Computed values

Calculations on In3GaAl2As6 in P-4m2 with DFT-r2SCAN yield a lowest zone-center optical phonon frequency (negative if imaginary) of 45.70 cm⁻¹, a Tr(κL)/3 at 300 K of 19.64 W/(m·K), a κL (⊥ c, 300 K) of 22.46 W/(m·K), a lattice thermal conductivity in the c direction at 300 K of 14.00 W/(m·K) and an average κL at 300 K (isotopically pure) of 19.70 W/(m·K).

Calculations on VMoO5 in P4/n with DFT-PBEsol yield a magnetization M of 0.13 μB/atom.

Calculations on CsRb2SbF6 in R3 with DFT-HSE06 yield a unit-cell parameter a of 6.957 Å, a cell parameter along the c axis of 16.11 Å, a volumetric mass density of 3.980 g/cm^3 and an average nearest-neighbor distance of 2.362 Å.

With DFT-r2SCAN, we obtain for Cs2Sr2PBi in P4mm (+3% biaxial strain in the (100) plane) a cell parameter along the c axis of 8.915 Å, a volumetric mass density of 4.032 g/cm^3, an average nearest-neighbor distance of 3.428 Å, a distance from cesium to the closest atom in its first coordination shell of 3.847 Å, a maximum first-shell bond length around cesium of 4.876 Å and a relative change in the (100) interplanar spacing of -1.252 %.

With DFT-PBEsol, we obtain for NaAlAsH in P63mc (under uniaxial strain of -1% in the [11-20] direction) a V/N of 18.4 Å³/atom.

With rVV10, we obtain for Ti2PtS4Se2 in P3m1 an elastic tensor component C33 of 39.54 GPa, an elastic tensor component C44 of 13.39 GPa and a Poisson's ratio νH in the Hill approximation of 0.253.

Calculations on Ba4BiAsO8 in Cmmm with SevenNet-0+D3(BJ) (machine-learned potential) yield an isotropic shear modulus μ (Hill approximation) of 42.54 GPa, a Hill-averaged Young's modulus of 110.6 GPa, a Poisson's ratio νH in the Hill approximation of 0.300, a longitudinal wave velocity of the polycrystalline aggregate of 4.710 km/s, a S-wave velocity of the polycrystalline material of 2.519 km/s and a Debye temperature derived from elastic moduli of 325.7 K.

Calculations on LuScGe2O7 in C2 with DFT-r2SCAN yield a directionally averaged hole effective mass (harmonic mean) of 2.418 m_0.

Calculations on YPt2Sn in Fm-3m with r2SCAN+SOC yield a V/N of 19.4 Å³/atom.

With DFT-r2SCAN, we obtain for Sc4ZrRh in P4/mmm a room-temperature resistivity of 78.5 μΩ cm.

Calculations on Sr4PbTe4Se in Cm with DFT-PBEsol yield a V/N of 34.4 Å³/atom.

With DFT-PBEsol, we obtain for MgAl2Te4 in P-42m (remark: without LO-TO splitting) a highest-frequency Γ mode without LO–TO splitting of 353 cm⁻¹.

With HISS, we obtain for Ta2WB4 in Immm a density of states N(E) averaged over approximately EF ± 0.2 eV of 0.240 states/eV per atom.

With DFT-r2SCAN, we obtain for CdB2O4 in Cccm a conduction-band effective mass of 0.51 m_0.

Calculations on Mg4YSc3Ir2 in Amm2 with DFT-PBEsol yield a lowest zone-center optical phonon frequency (negative if imaginary) of 82.03 cm⁻¹.

Calculations on Co2NbSi3 in P-4m2 with PET-OMat-S (machine-learned potential) yield a formation energy from the elements of -0.43 eV atom⁻¹.